At the LDA level, Zr2Co3Ga (P6_3/mmc) (compare: mixture) shows a volume in LDA of 13.43 Å³ per atom, a formation energy in LDA of -0.517 eV per atom and a largest moment on an atom in LDA of 0.00 μB.